Q: What does r2SCAN+rVV10 shifted to the HSE06 gap give for BiSbCl [C2/m]?
A: The refractive index along the a axis at 589 nm is 3.85, the refractive index at 589 nm normal to the ab plane is 3.54 and the RI at 589 nm (along b) is 4.06.

Task: estimate the r2SCAN+rVV10 shifted to the HSE06 gap result for PtAu2F6 [P21/c, no. 14].
Answer: refractive index at 589 nm at 32° to the c axis 2.00, RI at 589 nm (along b) 3.18 and refractive index for 589 nm light polarised at an angle of 40° to the a-axis 3.24